Compound, Symmetry, Case, Theory, Remark, Average interlayer distance d [Å]
Hf3TiS8, No. 10, -, r²SCAN+D3(BJ), -, 5.824
In3Se2S, Cm, -, PBE+D3(BJ), -, 8.205
NbTaO4, No. 8, -, PBE+D3(BJ), -, 4.877
Pt5S2Se8, No. 12, -, PBE+D3(BJ), -, 4.824
HfZrS4, No. 12, -, r²SCAN+D3(BJ), -, 5.850
Sn3S2Se4, No. 12, -, PBE+D3(BJ), -, 5.955
Nb2O5, No. 11, -, PBE+D3(BJ), -, 7.087
InGa5Te5Se, Cm, -, PBE+D3(BJ), -, 7.333
As4S3Se3, Cm, -, PBE+D3(BJ), -, 6.476
WMoS4, No. 12, -, PBE+D3(BJ), -, 6.046
PdTa2S4Se2, No. 12, -, PBE+D3(BJ), -, 5.791
Hf3SnSe2S6, No. 12, -, r²SCAN+D3(BJ), -, 6.021
Hf2Sn2Se3S5, No. 8, -, PBE+D3(BJ), -, 5.871
Sn7ZnO8, Cm, -, PBE+D3(BJ), -, 4.721
MgZnBr4, No. 10, -, PBE+D3(BJ), -, 6.243
Ga3Te2Se, No. 8, -, PBE+D3(BJ), -, 7.214
MgP2TiS6, C2, -, PBE+D3(BJ), not the ground state, 6.270
CdZnCl4, C2/m, -, PBE+D3(BJ), -, 5.856
GeBiSbTe4, No. 6, -, rev-vdW-DF2, -, 13.84
VSnS4, No. 10, -, PBE+D3(BJ), -, 5.420
TaWS4, No. 6, -, r²SCAN+D3(BJ), -, 6.060
MgAl2H8, No. 164, "2D sheet, 2 layers", PBE+D3(BJ), doubtful, 5.813
HfVSe4, P2/m, -, PBE+D3(BJ), -, 5.932
Bi3Sb3Se4Te5, No. 8, -, PBE+D3(BJ), -, 9.836